Simulation summary

tetragonal MgCd2HgSe4 in I-42m | PET-OMAD-S (machine-learned potential) | elastic constant C44: 20.66 GPa | Poisson's ratio (Hill average): 0.370 | longitudinal speed of sound in a polycrystal: 3.442 km/s | transverse speed of sound in a polycrystal: 1.563 km/s | elastic Debye temperature: 173.3 K
NaLi2I3Br6 in C2/m | DFT-PBEsol | mean electron effective mass: 0.33 m_e